First-principles data

| compound | symmetry | theory | remark | mixing energy relative to Cu2In2S3Te and Cu2Sc2S3Te in the C2 structure [meV atom⁻¹] |
|---|---|---|---|---|
| Cu2ScInS3Te | P1 | r²SCAN+SOC | doubtful: the cell and its end members may not have kept one structure | 33.46 |